Calculated properties

HfO6TaV2 (space group R3, #146), at 20 GPa by r²SCAN -> mean atomic volume 10.4 Å^3/atom
ordered Ba0.5Ca0.5Mg2As2 (space group Cmme, #67) by r²SCAN -> mean atomic volume 24.6 Å^3/atom
CdO7Si2Zr (space group C2, #5), -4.5% uniaxial strain along [100] by HSE06 -> mean atomic volume 12.2 Å^3/atom
In2Lu6Ni (space group P-62m, #189) by PBEsol -> mean atomic volume 24.2 Å^3/atom